Calculated properties

| Compound | Symmetry | measured | Functional | Result |
|---|---|---|---|---|
| As2GeLi2Sn | #1 | - | GGA-PBEsol | ρ 4.901 g/cm3; average nearest-neighbour interatomic distance 2.623 Å; lattice parameter along the a axis 3.796 Å; length of lattice vector b 5.317 Å; cell length c 6.927 Å; average Li-site bond length (4 nearest neighbors) 2.763 Å |
| InNb3 | #194 | - | r²SCAN | ρ 8.626 g/cm3; average nearest-neighbour interatomic distance 2.897 Å; lattice parameter along the a axis 6.011 Å; cell length c 4.842 Å; average Nb-site bond length (12 nearest neighbors) 2.984 Å |
| ZnAs2 | I4122 | ZnAs2 (monoclinic, P21/c): density = 4.94 g/cm³ | r²SCAN | ρ 5.553 g/cm3; average nearest-neighbour interatomic distance 2.474 Å; lattice parameter along the a axis 7.650 Å; cell length c 4.399 Å; average Zn-site bond length (4 nearest neighbors) 2.554 Å |
| Cu4HfMgZn2 | #123 | - | r²SCAN | ρ 8.678 g/cm3; average nearest-neighbour interatomic distance 2.626 Å; lattice parameter along the a axis 4.309 Å; cell length c 6.056 Å; average Cu-site bond length (8 nearest neighbors) 2.633 Å |
| AgLiAl2Se4 | I-4 | - | HSE | ρ 4.192 g/cm3; average nearest-neighbour interatomic distance 2.452 Å; lattice parameter along the a axis 5.944 Å; cell length c 10.87 Å; average bond length from Al to its 4 closest atoms 2.397 Å |
| MgTi2B6 | P6/mmm | - | r²SCAN | ρ 3.887 g/cm3; average nearest-neighbour interatomic distance 1.954 Å; lattice parameter along the a axis 5.274 Å; cell length c 3.279 Å; average Ti-site bond length (12 nearest neighbors) 2.399 Å |
| GeNiSi | #216 | - | r²SCAN | ρ 6.226 g/cm3; average nearest-neighbour interatomic distance 2.399 Å; lattice parameter along the a axis 5.540 Å; average Si-site bond length (4 nearest neighbors) 2.399 Å |
| Ir5Ru | #123 | - | r²SCAN | ρ 20.86 g/cm3; average nearest-neighbour interatomic distance 2.699 Å; lattice parameter along the a axis 2.711 Å; cell length c 11.51 Å; average Ru-site bond length (12 nearest neighbors) 2.695 Å |
| CPbSiSn | #160 | - | r²SCAN | ρ 6.792 g/cm3; average nearest-neighbour interatomic distance 2.224 Å; lattice parameter along the a axis 3.450 Å; cell length c 26.04 Å; average Pb-site bond length (4 nearest neighbors) 3.370 Å |
| In3P2Sb | #8 | - | r²SCAN | ρ 5.093 g/cm3; average nearest-neighbour interatomic distance 2.602 Å; lattice parameter along the a axis 18.86 Å; length of lattice vector b 4.327 Å; cell length c 8.681 Å; lattice parameter β (conventional cell) 103.4 deg |
| V2Al5Zn | Cmmm | - | GGA-PBEsol | ρ 4.379 g/cm3; average nearest-neighbour interatomic distance 2.631 Å; lattice parameter along the a axis 5.275 Å; length of lattice vector b 8.234 Å; cell length c 5.275 Å; average bond length from Al to its 12 closest atoms 2.732 Å |
| Mg3MoW2Rh6 | Cmmm | - | r²SCAN | ρ 10.83 g/cm3; average nearest-neighbour interatomic distance 2.679 Å; lattice parameter along the a axis 4.058 Å; length of lattice vector b 12.18 Å; cell length c 7.162 Å; average bond length from W to its 12 closest atoms 2.750 Å |
| SnW3 | #223 | - | r²SCAN | ρ 16.68 g/cm3; average nearest-neighbour interatomic distance 2.631 Å; lattice parameter along the a axis 5.110 Å; average W-site bond length (14 nearest neighbors) 2.970 Å |
| Ta2NbCN2 | Ama2 | - | r²SCAN | ρ 11.74 g/cm3; average nearest-neighbour interatomic distance 2.089 Å; lattice parameter along the a axis 5.851 Å; length of lattice vector b 9.197 Å; cell length c 5.203 Å; average Nb-site bond length (6 nearest neighbors) 2.187 Å |
| Ge2Y | #139 | - | GGA-PBEsol | ρ 5.834 g/cm3; average nearest-neighbour interatomic distance 2.524 Å; lattice parameter along the a axis 4.068 Å; cell length c 8.056 Å; first-shell ⟨d⟩ at the Ge site 2.363 Å |
| CsCaCO3F | P-6m2 | - | r²SCAN | ρ 3.701 g/cm3; average nearest-neighbour interatomic distance 1.842 Å; lattice parameter along the a axis 5.216 Å; cell length c 4.799 Å; average Ca-site bond length (8 nearest neighbors) 2.563 Å |
| Al5As4In2P3 | #160 | - | r²SCAN | ρ 3.850 g/cm3; average nearest-neighbour interatomic distance 2.453 Å; lattice parameter along the a axis 4.036 Å; cell length c 69.46 Å; average P-site bond length (4 nearest neighbors) 2.470 Å |
| HfMgO3 | #161 | - | r²SCAN | ρ 7.407 g/cm3; average nearest-neighbour interatomic distance 2.028 Å; lattice parameter along the a axis 5.245 Å; cell length c 14.16 Å; average Hf-site bond length (6 nearest neighbors) 2.087 Å |
| Cu2HfMgTe4 | #121 | - | r²SCAN | ρ 5.836 g/cm3; average nearest-neighbour interatomic distance 2.650 Å; lattice parameter along the a axis 6.232 Å; cell length c 12.31 Å; average Hf-site bond length (4 nearest neighbors) 2.743 Å |
| AlCaYZn | #99 | - | r²SCAN | ρ 3.818 g/cm3; average nearest-neighbour interatomic distance 3.105 Å; lattice parameter along the a axis 3.608 Å; cell length c 7.397 Å; average Al-site bond length (14 nearest neighbors) 3.382 Å |
| KAgMgS2 | P2/c | - | r²SCAN | ρ 3.071 g/cm3; average nearest-neighbour interatomic distance 2.564 Å; lattice parameter along the a axis 7.182 Å; length of lattice vector b 5.925 Å; cell length c 6.268 Å; lattice parameter β (conventional cell) 107.4 deg |
| CuIr2Mg | #35 | - | r²SCAN | ρ 13.66 g/cm3; average nearest-neighbour interatomic distance 2.675 Å; average bond length from Mg to its 12 closest atoms 2.774 Å |
| V4WRu | P4/mmm | - | r²SCAN | ρ 9.935 g/cm3; average nearest-neighbour interatomic distance 2.598 Å; lattice parameter along the a axis 3.000 Å; cell length c 9.077 Å; average V-site bond length (14 nearest neighbors) 2.777 Å |
| Hg2Mg2STe2Se | Amm2 | - | r²SCAN | ρ 5.632 g/cm3; average nearest-neighbour interatomic distance 2.618 Å; lattice parameter along the a axis 4.432 Å; length of lattice vector b 8.880 Å; cell length c 12.23 Å; average Hg-site bond length (4 nearest neighbors) 2.738 Å |